Calculated properties

SiO2/Si(001), Si atom (bonded to 3 O at 1.64 to 1.69 Å and 1 S at 2.00 Å; bonded to the added S; 3.1 Å into the amorphous SiO2 from the interface) at a Si dangling bond (backed by three O) with added S (charge -1; 2.9 Å into the amorphous SiO2 from the interface) in a stack; PBEsol ΔSCF on HSE06 geometries (remark: atoms' shifts narrowly missed their lab check; one small model of the interface; the frozen core made Si's shifts 12% too large in test molecules; includes this model's interface dipole); Si 2p XPS chemical shift from the mean binding energy inside the defect-free silicon: 1.62 eV; initial-state (IS) core-level shift ΔEIS of Si 2p, with the mean binding energy inside the defect-free silicon taken as zero: -0.16 eV; Si 2p final-state shift, referenced to the mean peak position in the interior of the pristine Si: 1.78 eV
HfO2/SiO2/Si(001), Si atom (bonded to 1 O at 1.62 Å and 3 Si at 2.33 to 2.35 Å; bonded to the added O; 2.8 Å into the Si from the Si/SiO2 interface at the channel's upper face) at interstitial O (charge 0; 3.5 Å into the Si from the Si/SiO2 interface at the channel's upper face) in a stack; HSE06 ΔSCF (remark: atoms' shifts narrowly missed their lab check; one small model of the interface; the frozen core made Si's shifts 12% too large in test molecules); Si 2p BE shift vs. the same atom without the defect: 0.58 eV
fully strained Si0.5Ge0.5 epilayer on (001)-oriented silicon, Si atom (bonded to 3 Si at 2.33 to 2.35 Å and 1 Ge at 2.38 Å; 3.0 Å from the defect's centre; 0.7 Å into the Si0.5Ge0.5 from the interface) at interstitial H (charge +1; at the interface) in a stack; HSE06 ΔSCF (remark: atoms' shifts narrowly missed their lab check; one small model of the interface; the frozen core made Si's shifts 12% too large in test molecules); Si 2p BE shift vs. the same atom without the defect: 0.34 eV
nitrided SiO2 on 4H-SiC(11-20), Si atom (bonded to 1 H at 1.75 Å and 4 C at 1.90 to 1.96 Å; bonded to the added H; 5.2 Å into the 4H-SiC from the interface) at interstitial H (charge -1; 3.8 Å into the 4H-SiC from the interface) in a stack; HSE06 ΔSCF (remark: atoms' shifts narrowly missed their lab check; one small model of the interface; the frozen core made Si's shifts 12% too large in test molecules); Si 2p BE shift vs. the same atom without the defect: -0.62 eV